Simulation summary

Formula & System & Theory & Remark & Result \\
\hline
amorphous indium gallium zinc oxide with an atomic ratio of In:Ga:Zn = 2:1:2 & In atom (bonded to 6 O; 3.65 Å from the defect) at interstitial H (charge -1; as a hydroxyl; nearest metals In at 2.6 Å, In at 2.6 Å, Zn at 2.7 Å, Zn at 2.8 Å and Zn at 3.0 Å) & DFT (r2SCAN) & not checked against measurements; a learned potential made the glass; it may ionize in a larger cell; metals trap two of the electrons, and in HSE06 such forms are almost never as stable as charge +1; includes a lasting rearrangement of the glass; without the cell's charged background, about 0.2 eV higher per unit of positive charge; with the core hole its sign may differ & initial-state ΔBE(In 1s) vs. the In mean in the defect-free film 0.00 eV; In 1s binding energy shift without final-state effects, relative to the same atom in the absence of the defect 0.39 eV \\
aqueous cleavage of the Si-O bond of Si(OH)2-O in the ring Si(OH)2O(Si(OH)2O)3 (a cluster model of SiO2) by HF with H3O⁺ & explicit solvation by 3 extra waters, 1 molar etchant in preassociated form, associative channel & LC-ωPBE-D3(BJ)/SMD//B3LYP-D4 & this method missed its lab check & ΔGPC relative to isolated reactants (T = 25 °C) -1.6 kJ/mol \\